Pca2₁ ZrO2 with Y on 6.25% and Ta on 6.25% of the cation sites, (001) film at +2% biaxial strain, one quasi-random Zr28Y2Ta2O64 cell, single domain, axis 1 the long one and 3 along the polarization as counted from fluorite
functional: r²SCAN
remark: not checked against measurements
stiffness tensor element c11: 145 GPa
stiffness tensor element c22: 332 GPa
stiffness tensor element c33: 332 GPa
stiffness tensor element c23: 93 GPa
stiffness tensor element c13: 31 GPa
stiffness tensor element c12: 25 GPa